First-principles data

alpha-Ga2O3 [R-3c], Mn on Ga's site, charge +1, 3 unpaired electrons, no free-carrier scattering, 1e20 defects/cm³, 300 K, relaxation-time approximation
functional: HSE06 (partly with r2SCAN force constants) + T-matrix and Boltzmann transport
remark: the same calculation in r2SCAN missed its lab check on dopants that give free carriers; the defect's scattering is probably a little low; leaves out scattering by the defect's spin or reorientation
cut-off frequency below which phonon modes account for 50% of the lattice heat conduction: 2.6 THz
phonon mean free path (MFP) at which cumulative κ reaches 50% of the total: 60 nm